DFT results

- Sr2MgIn3Al4 [P-4m2]: DFT (r2SCAN) product of resistivity and electron mean free path along the least favourable axis 116 ×10⁻¹⁶ Ω m²